Compound	Symmetry	Case	Theory	Remark	Surface energy [J/m2]
CuHfSiAs	P4/nmm, #129	(112) slab	r2SCAN+rVV10	-	1.65
Pt7SnSi2	I4/mmm	(001) surface	r2SCAN	-	1.51
SrGaGeH	P3m1	(01-12) surface	r2SCAN	may be polar	0.89
PdSr$_2$Ge	Amm2, #38	(001) slab	r2SCAN	-	0.46
BaPd3Cu2	P6/mmm	(21-32) surface	PBEsol	-	1.41
CaSiP$_2$	P4$_1$2$_1$2, #92	(103) slab	r2SCAN	perhaps lowered by a distortion	0.77
Al$_2$Ta	Pnma, #62	(012) slab	r2SCAN	-	1.90
In$_{32}$OsAs$_7$P$_{24}$	P2, #3	(110) slab	r2SCAN+rVV10	-	0.79
Ba6RhAu3	P21/c	(11-2) surface	r2SCAN	-	0.45
GaSiS	R$\bar{3}$m, #166	(0001) slab	r2SCAN	-	0.03
Sc6TeSe3	P21/m	(001) surface	r2SCAN	-	0.76
Ni$_3$Cu$_3$Li$_4$Te$_2$O$_{16}$	R32, #155	(01$\bar{1}$2) slab	r2SCAN	-	1.20
Nb2Si	I4/mcm	(111) surface	r2SCAN	-	2.55
ordered Ga$_{0.25}$Al$_{0.75}$Sb	P$\bar{4}$3m, #215	(310) slab	r2SCAN+rVV10	-	0.84
perovskite VYO$_3$	Pnma, #62	(100) slab	r2SCAN+U	-	1.52
Ag$_5$Li$_8$	I$\bar{4}$3m, #217	(411) slab	r2SCAN	-	0.71
V$_6$Sr$_8$O$_{19}$	C2/m, #12	(010) slab	r2SCAN	-	0.73
La2Ni2Ag	Cmmm	(151) surface, no spin	r2SCAN	-	0.94
OsMg$_2$Y$_3$	Cmmm, #65	(110) slab	r2SCAN	-	1.09
In3GaSb4	P-43m	(310) surface	r2SCAN+rVV10	-	0.72
Cs3SbI	C2/m	(111) surface	r2SCAN+rVV10	-	0.22
Zr$_5$As$_2$Te$_4$	R$\bar{3}$m, #166	(0001) slab	vdW-DF3-opt2	-	0.20
PtNb$_{36}$Si$_{23}$	Pmm2, #25	(110) slab	r2SCAN	-	2.23
Ta$_2$CuS$_4$	P3m1, #156	(0001) slab	r2SCAN+rVV10	-	0.20
Sc$_5$O$_2$	C2/c, #15	(112) slab	r2SCAN	-	1.19
Y2Rh2In	Immm	(112) surface	r2SCAN	-	1.17
Tl$_2$Pt$_3$	P6$_3$/mmc, #194	(10$\bar{1}$1) slab	r2SCAN	-	0.90
PtMg$_2$Sm	Cmcm, #63	(130) slab	r2SCAN	-	1.04
ordered Mg$_{0.2}$Zn$_{0.8}$Te	I$\bar{4}$, #82	(120) slab	r2SCAN	-	0.33
alacranite (As$_8$S$_9$)	-	(101) slab	r2SCAN+rVV10	-	0.19
Pt$_3$La$_2$Si	R$\bar{3}$m, #166	(11$\bar{2}$3) slab	r2SCAN	-	0.99
ordered W$_{0.125}$Mo$_{0.875}$F$_6$	Im$\bar{3}$m, #229	(100) slab	r2SCAN+rVV10	-	0.03